When HfZr₃O (C2/m, monoclinic) is calculated with DFT (r2SCAN), the density is 8.21 g/cm³, the energy above competing phases is 17 meV/atom, the cohesive energy is 6.46 eV/atom and the states at Fermi level is 0.51 per eV per atom.
In experiments on Sb2Se3 (Pnma), the cohesive energy is 2.82 eV per atom (heats of formation). In experiments on Sb2Se3 (orthorhombic, Pnma), the density is 5.81 g/cm³ (298 K). When rhombohedral Sb₂Se₃ is calculated with r²SCAN+rVV10, the density is 5.86 g/cm³, the energy above competing phases is 16 meV/atom and the cohesive energy is 2.99 eV/atom.
We ran DFT (r2SCAN) on MnAlSi (I4mm, tetragonal) and found that its density is 5.13 g/cm³, its energy above competing phases is 30 meV/atom and its cohesive energy is 4.12 eV/atom.
When Mg4AuHg (Pmc21) is calculated with DFT (r2SCAN), the density is 6.90 g/cm³, the energy above competing phases is 3 meV/atom, the cohesive energy is 2.16 eV/atom and the states at Fermi level is 0.27 per eV per atom.
When LiBO2 (P21/c) is measured, the density is 2.223 g/cm³ (298 K). We ran DFT (r2SCAN) on LiBO2 (I-42d) and found that its density is 2.89 g/cm³, its energy above competing phases is -17 meV/atom and its cohesive energy is 5.89 eV/atom.
We ran DFT (r2SCAN) on NbZn2Ga (P4/mmm) and found that its density is 8.14 g/cm³, its energy above competing phases is -24 meV/atom, its cohesive energy is 3.37 eV/atom and its states at Fermi level is 0.20 per eV per atom.
When LiScSi2O6 (C2/c) is calculated with DFT (r2SCAN), the density is 3.07 g/cm³, the energy above competing phases is -5 meV/atom and the cohesive energy is 6.37 eV/atom.
When Nb₃Co (Pm3̄n, cubic) is calculated with DFT (r2SCAN), the density is 8.60 g/cm³, the energy above competing phases is 58 meV/atom, the cohesive energy is 6.02 eV/atom and the states at Fermi level is 0.64 per eV per atom.